DFT results

According to r2SCAN, tetragonal RaSr$_{2}$F$_{6}$ in I4/mmm has a calculated max. energy gap near E$_{F}$ of 6.642 eV and a calculated E$_{gap}$ (HOMO-LUMO) of 6.642 eV.